When Cl on C's site next to interstitial H in 4H-SiC [P63mc] (4H polytype, charge -1, spin 1/2, on the hexagonal site of C, about C1 symmetry, nucleus: Cl with 3 Si at 2.15 to 2.47 Å, part of the defect, 2.47 Å from the atom with the most spin) is calculated with HSE (remark: the isotropic part lacks core polarization; in a test radical the isotropic part was over 25% off the all-electron value), the Fermi contact term for ³⁵Cl is 19.3 MHz and the anisotropic ³⁵Cl hyperfine parameter b (A∥ = a + 2b) is 2.75 MHz.